Ir1 Sb1 Te1 (space group P2₁3) was studied in r2SCAN+rVV10, where its total magnetic moment per atom equals 0.00 μB per atom.

Within r2SCAN+rVV10, Ag1 Sb1 Te3 (space group P6₃/mmc) is found to have a calculated density of 6.89 g cm⁻³, a ΔE vs. competing phases of 212 meV atom⁻¹, a cohesive energy of 2.57 eV/atom and a DOS at E_F of 0.69 per eV per atom.

Co4Si7 (space group R-3m) was studied in r²SCAN, where its calculated density equals 5.40 g cm⁻³, its ΔE vs. competing phases equals 8 meV atom⁻¹, its cohesive energy equals 5.10 eV/atom and its DOS at E_F equals 0.21 per eV per atom.

Cu3 O3 Y1 (space group Im-3) was studied in r²SCAN, where its total magnetic moment per atom equals 0.00 μB per atom.

Within r2SCAN+U, CuRh2O4 (space group I41/amd) is found to have an enthalpy of formation of -0.93 eV/atom.

Within r²SCAN, Al2 Ca1 Se4 (space group R-3m) is found to have a G of 15 GPa and an E-modulus of 37 GPa.

Fe1 In1 O4 Zn1 (space group P2₁/c) was studied in r2SCAN+U, where its ΔE vs. competing phases equals 10 meV atom⁻¹.

The (310) surface plane of Mn4 Ni1 (space group I4/m) was studied in r²SCAN, where its specific surface energy equals 1.56 J/m2.

Within r2SCAN+rVV10, As2 Se1 Zn4 (space group P3m1) is found to have a total magnetic moment per atom of 0.00 μB per atom.

Within r2SCAN+rVV10, CdTe2 (space group Pa-3) is found to have a calculated density of 6.62 g cm⁻³, a ΔE vs. competing phases of 39 meV atom⁻¹ and a cohesive energy of 2.42 eV/atom.

Within r²SCAN, Co1 Er4 Mg1 (space group F-43m) is found to have a V/N of 24.9 Å3/atom.

Within r²SCAN, O6 Os2 Ru1 (space group P4₂/mnm) is found to have a calculated band gap E_g of 0.00 eV.